At the PBE level, the (001) C54-titanium disilicide surface (6.4 Å thick layer) shows a mean NN distance of 2.540 Å, a separation of the film's two opposite outermost atomic planes of 4.317 Å and a minimum nearest-neighbour distance of 2.518 Å.
At the r²SCAN level, the (10-10) Pd2As surface (P-62m) (5.8 Å thick layer) shows a mean NN distance of 2.511 Å, a separation of the film's two opposite outermost atomic planes of 4.096 Å and a minimum nearest-neighbour distance of 2.483 Å.
According to PBEsol, the (110) Heusler MnNi2Al surface (4.0 Å thick layer) has a mean NN distance of 2.413 Å, a separation of the film's two opposite outermost atomic planes of 2.246 Å and a minimum nearest-neighbour distance of 2.402 Å.
At the PBEsol level, the (11-20) CSi2 surface (P3m1) (8.0 Å thick layer) shows a mean NN distance of 1.944 Å, a separation of the film's two opposite outermost atomic planes of 7.827 Å and a minimum nearest-neighbour distance of 1.794 Å.
At the PBE level, the (010) VPtNi surface (Imm2) (7.3 Å thick layer) shows a mean NN distance of 2.507 Å, a separation of the film's two opposite outermost atomic planes of 5.520 Å and a minimum nearest-neighbour distance of 2.478 Å.
At the PBEsol level, the (100) InBiGaAlSb4 surface (I-4) (15.9 Å thick layer) shows a mean NN distance of 2.720 Å, a separation of the film's two opposite outermost atomic planes of 15.60 Å and a minimum nearest-neighbour distance of 2.644 Å.
At the r²SCAN level, the (11-20) LiNbO3-type magnesium metasilicate surface (9.7 Å thick layer) shows a mean NN distance of 1.731 Å, a separation of the film's two opposite outermost atomic planes of 9.172 Å and a minimum nearest-neighbour distance of 1.595 Å.
At the PBEsol level, the (010) BaSeS surface (Cc) (9.6 Å thick layer) shows a mean NN distance of 2.527 Å, a separation of the film's two opposite outermost atomic planes of 7.739 Å and a minimum nearest-neighbour distance of 2.230 Å.
According to PBEsol, the (010) surface of Al4P3As (Cm) (7.8 Å film) has a mean NN distance of 2.352 Å, a separation of the film's two opposite outermost atomic planes of 6.538 Å and a minimum nearest-neighbour distance of 2.327 Å.
At the PBEsol level, the (11-20) Cd2AsCl surface (P3m1) (8.8 Å thick layer) shows a mean NN distance of 2.554 Å, a separation of the film's two opposite outermost atomic planes of 7.785 Å and a minimum nearest-neighbour distance of 2.504 Å.
At the PBEsol level, the (001) surface of HfGeO4 (I41/a) (5.2 Å film) shows a mean NN distance of 1.831 Å, a separation of the film's two opposite outermost atomic planes of 4.339 Å and a minimum nearest-neighbour distance of 1.785 Å.
According to PBE, the (11-20) SrSnSe2 surface (R-3m) (6.6 Å thick layer) has a mean NN distance of 3.006 Å, a separation of the film's two opposite outermost atomic planes of 4.267 Å and a minimum nearest-neighbour distance of 2.907 Å.
According to PBE, the (100) Ga2AlAs2Sb surface (I-4m2) (8.4 Å thick layer) has a mean NN distance of 2.512 Å, a separation of the film's two opposite outermost atomic planes of 6.881 Å and a minimum nearest-neighbour distance of 2.453 Å.
According to PBE, the (100) IrRh5 surface (C2/m) (6.6 Å thick layer) has a mean NN distance of 2.662 Å, a separation of the film's two opposite outermost atomic planes of 4.323 Å and a minimum nearest-neighbour distance of 2.658 Å.
According to PBE+D3(BJ), a nanosheet of TaSSe (P21/m) (1L nanosheet) has a mean NN distance of 2.501 Å, a thickness between the outermost atoms of 3.376 Å, an a of 3.405 Å and a b of 5.882 Å.
According to PBEsol, the (100) FeNiB2 surface (Pmn21) (4.6 Å thick layer) (remark: doubtful) has a mean NN distance of 1.936 Å, a separation of the film's two opposite outermost atomic planes of 3.149 Å and a minimum nearest-neighbour distance of 1.828 Å.